We ran r²SCAN+rVV10 on a free-standing (110) film of 8 cation layers cut from polar orthorhombic (Pca21) Hf0.5Zr0.5O2 (polar axis c, Hf and Zr in alternate planes, with 2 H2O taken up on each face per 37 Å² cell) (remark: this method missed its lab check) and found that its γ_surf (mean of both faces, relative to the crystal and free H2O at 0 K) is 0.21 J m-2 and its reaction energy per H2O taken up by the bare film (negative if exothermic) is -2.013 eV.
When a freestanding (111)-oriented film of cubic ZrO2 (P-43m, 8 cation layers thick) (unpassivated, symmetry enforced) is calculated with r²SCAN on r²SCAN+rVV10 geometries (remark: not checked against measurements; keeps its phase only while its symmetry is held), the γ_surf (mean of both faces) is 1.16 J m-2, the total energy relative to the bulk m-phase (P21/c) is 316.7 meV per cation and the magnitude of the vacuum-level step across the film is 0.08 eV.